{"formula": "monoclinic HfO2", "sg": "P21/c", "case": "In on Hf's site next to interstitial Cu, charge +2, atom: Cu with 4 O at 1.82 to 1.84 Å, 1 In at 2.56 Å and 1 Hf at 2.59 Å, part of the defect", "xc": "DFT (r2SCAN)", "net Bader charge on Cu in the ground state [e]": 1.15}
{"formula": "pristine copper (111) substrate", "case": "surface Cu atom (bonded to 9 Cu, and to S of the adsorbate; 0.1 Å above the adsorbate-free surface's top heavy atom; one of 2 alike) beside intact adsorbed Et2S, adsorbed at an areal density of 1.14/nm²", "xc": "r²SCAN on r²SCAN+rVV10 geometries", "Cu Bader charge (ground state) [e]": 0.09, "Cu Bader charge (core-hole state, incl. hole charge) [e]": 0.58}
{"formula": "bare Cu₂O (111) substrate", "case": "surface Cu atom (bonded to H and O, and to Si of the adsorbate; 0.6 Å below the adsorbate-free surface's top heavy atom) beside reacted SiH4 (split into SiH3 (on Cu and O) and H (on Cu)), adsorbed at an areal density of 0.81/nm²", "xc": "r²SCAN on r²SCAN+rVV10 geometries", "remark": "another termination may be more stable; the surface is metastable, as it has a lower form; includes a rearrangement of the slab; other products may be lower", "Cu Bader charge (ground state) [e]": 0.40, "Cu Bader charge (core-hole state, incl. hole charge) [e]": 0.93}
{"formula": "RhSi (rhodium silicide)", "sg": "Pnma, orthorhombic", "case": "copper diffusing interstitially, cell setting with b < a < c", "xc": "DFT (r2SCAN)", "q_Bader(Cu) at the transition state [e]": -0.08, "magnetic moment of Cu at the transition state [Bohr magnetons]": 0, "relaxation volume ΔV_rel at the transition state [Å^3]": 14.2, "shortest Cu-Si interatomic distance at the saddle point [Å]": 2.19, "shortest Cu-Rh interatomic distance at the saddle point [Å]": 2.41}